Calculated properties

At the r2SCAN level, PbSiC2 (space group R3m) shows a density of 7.64 g/cm³ and a cohesive energy of 4.85 eV/atom.
According to r2SCAN, tetragonal RhTc₂O₆ (space group P4₂/mnm) (no spin) has a density of 6.92 g/cm³, a cohesive energy of 5.28 eV/atom and a states at Fermi level of 0.546 per eV per atom.
According to r2SCAN+rVV10, triclinic In₁₄NbTe₁₄ (space group P1̄) has a density of 5.83 g/cm³, an energy above competing phases of 99 meV/atom and a cohesive energy of 3.05 eV/atom.
According to r2SCAN, tetragonal RbGdHfO₄ (space group P4̄2₁m) has a density of 7.30 g/cm³, an energy above competing phases of -6 meV/atom and a cohesive energy of 6.54 eV/atom.